With r²SCAN, we obtain for Li12UN6 (space group R-3) an ab-plane hole mass of 2.9 m0 and a hole effective mass along c of 1.3 m0.
Calculations on Cs2Sr2IrO6 (space group C2/m) with r²SCAN yield a hole eff. mass (2° from a) of 2.6 m0 and a m_h at 2° to the (001) plane normal of 26 m0.
Calculations on C16H48Si8 (space group P-1) with r²SCAN+rVV10 yield a m_h at 19° to the (001) plane normal of 6.8 m0, a hole eff. mass (10° from a) of 13 m0 and an effective mass of holes at an angle of 25° to [1−1−1] of 46 m0.
Calculations on rhombohedral perovskite LaAlO3 with r²SCAN yield an ab-plane hole mass of 1.9 m0 and a hole effective mass along c of 1.6 m0.